tetragonal Ga4GeSb2Te (I-42m, No. 121), p-type carriers | r2SCAN + spin-orbit coupling (remark: The undoped crystal's own electrons and holes change the coefficient by 10 μV/K or more up to 10¹⁸ per cm³ at 600 K and up to 10¹⁹ at 900 K, and the second set's often at heavier doping and lower temperature too. Those values, of which some even have their sign reversed, hang on the gap, and on giving electrons and holes the same relaxation time. r2SCAN usually makes a gap too narrow. HSE06 gives these bands a gap of 0.74 eV) | thermopower S with 1e+18 carriers/cm³ at 600 K 318 μV/K | thermopower S with 1e+19 carriers/cm³ at 600 K 302 μV/K | thermopower S with 1e+20 carriers/cm³ at 600 K 141 μV/K
orthorhombic Bi2TeS5 (Cmcm, No. 63), p-type carriers | HSE06 + spin-orbit coupling | thermopower S with 1e+18 carriers/cm³ at 600 K 322 μV/K | thermopower S with 1e+19 carriers/cm³ at 600 K 440 μV/K | thermopower S with 1e+20 carriers/cm³ at 600 K 254 μV/K | thermopower S with 1e+21 carriers/cm³ at 600 K 97 μV/K
orthorhombic Ba(OH)2·3H2O (Pnma, No. 62), p-type carriers | HSE06 + spin-orbit coupling (remark: The holes are so heavy that they may hop rather than move in bands, which the calculation assumes) | thermopower S with 1e+18 carriers/cm³ at 600 K 809 μV/K | thermopower S with 1e+19 carriers/cm³ at 600 K 611 μV/K | thermopower S with 1e+20 carriers/cm³ at 600 K 413 μV/K | thermopower S with 1e+21 carriers/cm³ at 600 K 216 μV/K
delafossite YCuO2 (R-3m, No. 166), p-type carriers | HSE06 + spin-orbit coupling | thermopower S with 1e+18 carriers/cm³ at 600 K 829 μV/K | thermopower S with 1e+19 carriers/cm³ at 600 K 631 μV/K | thermopower S with 1e+20 carriers/cm³ at 600 K 433 μV/K | thermopower S with 1e+21 carriers/cm³ at 600 K 237 μV/K